Computed values

Crystal	Functional	Breaking Sc-Br bond distance at the TS [Å]	Absolute value of the transition-state imaginary frequency, frozen slab [cm⁻¹]	net Bader charge on the adsorbate in the activated complex [e]	Zero-point energy correction to the forward activation energy [eV]
breakup of surface-bound ScBr2 into an adsorbed ScBr fragment and one bromine adatom on the scandium/silicon-terminated (010) face of ScSi (c the shortest axis, b the longest)	rev-vdW-DF2	4.26	23	-0.66	-0.01